Task: estimate the PET-OMAD-S (machine-learned potential) result for Pb2MgSSe2 (I4mm, #107).
Answer: formation energy -0.74 eV per atom

Q: What does r2SCAN+rVV10+SOC give for LaY3Zn3Ga (R-3m, #166) (R-3m ordering, 50% unlike pairs) (remark: doubtful: it includes the strain energy of another functional's geometry)?
A: The energy relative to the R3m order with 50% unlike pairs is -7.118 meV/atom.

Task: estimate the DFT (PBEsol) result for Cs2RbRuF6 (I4/m, #87).
Answer: volume 19.6 Å³ per atom

Task: estimate the MS2 result for La2Pt2SiGe3 (Amm2, #38) (+3% [001] uniaxial strain).
Answer: density of states within about 0.2 eV of the Fermi level 0.369 states/eV per atom